Computed values

crystal; system; method; remark; ω_max(Γ) [cm^-1]
L12 NbRu3; under 10 GPa; MACE-MPA-0 (machine-learned potential); without LO-TO splitting; 187